{"compound": "Hg2As3I", "space_group": "C2/c, monoclinic", "method": "r2SCAN+rVV10", "E_form [eV/atom]": -0.13}
{"compound": "Li4Ge5O12", "space_group": "C2/c, monoclinic", "method": "r2SCAN", "remark": "or more", "highest hole effective mass in any crystal direction [m0]": 50}